First-principles data

Experimentally, Ta (Im-3m) has a bulk modulus of 205.7 GPa (isothermal, piston-cylinder compression). Within DFT-PBEsol, A15 Ta is found to have a bulk modulus of 206 GPa.
Within PET-OMat-S (machine-learned potential), monoclinic Nb$_{6}$V$_{4}$CrFe [#12] is found to have a bulk modulus of 177 GPa.
Within DFT-PBEsol, orthorhombic ordered TaMo$_{0.5}$W$_{0.5}$N$_{2}$ [#38] is found to have a bulk modulus of 374 GPa.
Mg3NBi [Pm-3m] was studied in DFT (LDA), where its bulk modulus equals 83 GPa.
Within GFN1-xTB (tight binding), Ag2TeI4 [I4/m] is found to have a bulk modulus of 10 GPa.
Within PET-OMAD-S (machine-learned potential), Sc4AsS3 [I4/mmm] is found to have a bulk modulus of 103 GPa.
hexagonal ZrMgSi [#187] was studied in DFT-PBEsol, where its bulk modulus equals 96 GPa.
Within PET-MAD-S 1.6 (machine-learned potential), tetragonal Ba$_{4}$Mg$_{4}$Cu$_{3}$Ag [#107] is found to have a bulk modulus of 26 GPa.
Ba5SrS2Se4 [C2/m] was studied in DFT-PBEsol, where its bulk modulus equals 43 GPa.
tetragonal CaPbCl$_{4}$ [#123] was studied in SevenNet-0 (machine-learned potential), where its bulk modulus equals 36 GPa.
PtNi2Cu3 [P-6m2] was studied in MACE-MPA-0 (machine-learned potential), where its bulk modulus equals 160 GPa.
Within DFT-PBEsol, tetragonal ZrZn$_{2}$Si [#123] is found to have a bulk modulus of 122 GPa.
orthorhombic Nb$_{2}$NiSi$_{2}$ [#71] was studied in MACE-MPA-0 (machine-learned potential), where its bulk modulus equals 217 GPa.
Within PET-OMat-S (machine-learned potential), monoclinic ordered In$_{0.8}$Ga$_{0.2}$N [#12] is found to have a bulk modulus of 161 GPa.
RbZn2AlS4 [I-42m] was studied in DFT-PBEsol, where its bulk modulus equals 49 GPa.
Within vdW-DF-cx, cubic InMgF$_{3}$ [#221] is found to have a bulk modulus of 77 GPa.
Within DFT-PBEsol, rhombohedral ordered InP$_{0.6}$Sb$_{0.4}$ [#160] is found to have a bulk modulus of 54 GPa.
tetragonal ordered RhIn$_{0.2}$Al$_{0.8}$ [#123] was studied in MACE-MPA-0 (machine-learned potential), where its bulk modulus equals 181 GPa.
Ba2SrCa [Pmmm] was studied in DFT-PBEsol, where its bulk modulus equals 11 GPa.
Within DFT-PBEsol, CaPtGeSi2 [I4mm] is found to have a bulk modulus of 105 GPa.
Within DFT-HSE06, monoclinic Zn$_{3}$PCl$_{3}$ [#6] is found to have a bulk modulus of 29 GPa.
Within DFT-PBEsol, monoclinic ordered PbSi$_{0.5}$Ge$_{2.5}$ [#8] is found to have a bulk modulus of 53 GPa.
tetragonal Sr$_{4}$Zn [#139] was studied in PET-OMAD-S (machine-learned potential), where its bulk modulus equals 15 GPa.
Within DFT-PBEsol, BaMg2AsBi [P3m1] is found to have a bulk modulus of 41 GPa.
Within PET-OMat-S+D3(BJ) (machine-learned potential), orthorhombic AuS$_{2}$Br [#20] is found to have a bulk modulus of 18 GPa.
tetragonal ordered Sc$_{0.25}$Ga$_{0.5}$Al$_{0.25}$N [#111] was studied in PET-OMat-S (machine-learned potential), where its bulk modulus equals 160 GPa.
tetragonal Ti$_{2}$NiSi$_{2}$ [#127] was studied in DFT-HSE06, where its bulk modulus equals 177 GPa.
cubic Cs$_{2}$LiAlCl$_{6}$ [#225] was studied in PET-OMAD-S+D3(BJ) (machine-learned potential), where its bulk modulus equals 29 GPa.
Within DFT-PBEsol, orthorhombic MnPdPt$_{2}$O$_{6}$ [#65] (remark: not the ground state) is found to have a bulk modulus of 213 GPa.
tetragonal Ba$_{2}$AuAl$_{7}$ [#115] was studied in DFT-PBEsol, where its bulk modulus equals 60 GPa.
Within Stillinger-Weber (force field), monoclinic CdZn$_{5}$SSe$_{5}$ [#8] is found to have a bulk modulus of 70 GPa.
rhombohedral Ge$_{4}$SF$_{6}$ [#146] was studied in SevenNet-l3i5+D3(BJ) (machine-learned potential), where its bulk modulus equals 15 GPa.